{"compound": "cubic diamond (carbon)", "system": "substitutional B dopant neighboring a substitutional O dopant, charge +1, atom: C with 3 C at 1.51 to 1.52 Å and 1 O at 1.63 Å, 1.6 Å from the defect", "method": "r2SCAN ΔSCF", "remark": "such values missed their lab check; less sure, as charge may have moved towards the hole", "C 1s binding energy shift with respect to the pristine bulk [eV]": 2.72, "screening contribution to the C 1s binding-energy shift with respect to the pristine crystal [eV]": -0.31}
{"compound": "F on O's site in a stack of amorphous HfO2 and amorphous SiO2 between TiN(001) electrodes with 1.7 more O per nm²", "system": "2.1 Å from the electrode's outer plane at interface 1 (with the amorphous HfO2), at a site bonded to 2 Hf + 1 Ti, 8.6×10¹³ per cm²", "method": "DFT-PBEsol", "remark": "one site in one model; only its sign was checked against measurements", "change in n-type Schottky barrier height, ΔSBH_n (positive with rising EWF) [eV]": -0.15}